Simulation summary

- K2Pt2Ge (Immm), elements: metals: DFT (r2SCAN) minimum site-exchange energy of two unlike atoms 0.92 eV